Computed values

Compound	Space group	Case	Functional	Remark	Result
Mo6Nb (10-10) surface	R-3	3.4 Å thin film	GGA-PBEsol	-	N(E) within ~0.2 eV of EF 1.329 states/eV per atom
NbRuCu	I4mm	(110) surface, 4.6 Å film	BEEF-vdW	doubtful: it includes the strain energy of another functional's geometry	specific surface energy 1.98 J m⁻²
AgAuPt3	Cm	-	SOGGA	doubtful: it includes the strain energy of another functional's geometry	mixing energy relative to Pt3Au2 and Pt3Ag2 in the R-3m structure -9.396 meV atom⁻¹
C8Ta5Zr3	Cm	neutral Zr-on-Ta antisite (ZrTa) (site 3 of 5), 48-atom host supercell	HSE06 hybrid DFT	-	N(E) within ~0.4 eV of EF 0.217 states/eV per atom
stibnite antimony trisulfide	-	Ge dopant on a Sb site (GeSb) (3-fold site), substituted fraction x = 1/16	rVV10	-	total spin magnetic moment of the cell 1 μB; largest single-site spin moment (m_max) 0.153 μB
Cr6FeMn	P4/mmm	Ni dopant on a Fe site (NiFe), substituted fraction x = 1/4	r2SCAN meta-GGA	doubtful: the cells may be in different spin or electronic states, so their differences needn't come from the stated change	unit-cell edge length a 4.178 Å; unit cell dimension c 5.907 Å; volume change per atom 0.585 %
AgAu11Ga12Zn6	P31m	-	r2SCAN+SOC	-	N(E) within ~0.4 eV of EF 0.339 states/eV per atom
Ag5Au4In	-	(100) surface slab, ≈7-Å-thick layer, indices in the ordered crystal's lattice basis	DFT-LDA	doubtful	N(E) within ~0.2 eV of EF 0.232 states/eV per atom